First-principles data

PBEsol predicts that Li$_{2}$La$_{2}$Si$_{2}$Ge (space group Cmc2$_{1}$) has an average nearest-neighbor distance around Si (CN = 3) of 2.570 Å.

PBE gives KSn$_{2}$SiP$_{3}$ (space group Pmc2$_{1}$) an average nearest-neighbor distance around Si (CN = 3) of 2.407 Å.

PBEsol predicts that ordered BaSi$_{1.5}$Ge$_{0.5}$ (space group Imm2) has an average nearest-neighbor distance around Si (CN = 3) of 2.509 Å.

PBEsol predicts that SrEuSiGe$_{3}$ (space group Imm2) has an average nearest-neighbor distance around Si (CN = 3) of 2.408 Å.